Within HSE06, a neutral yttrium-on-lithium antisite defect (Y_{Li}) (site 2 of 2) in Li2 Sc1 Se4 Y1 (space group #10) (32-atom cell, chemical potentials of the pure elements) (remark: doubtful: it includes the strain energy of another functional's geometry) is found to have an E_f of -0.38 eV.
The (010) surface of Rb2Cu2HfTe4 (space group C2/m) (8.3 Å film) was studied in HSE06, where its theoretical band gap equals 1.84 eV.